{"formula": "WC", "sg": "R3m", "xc": "r²SCAN", "magnetic moment per atom [Bohr magnetons per atom]": 0.00}